NbRuGe (P-6m2), (11-20) surface, 8.5 Å film by MGGAC => vacuum work function 4.50 eV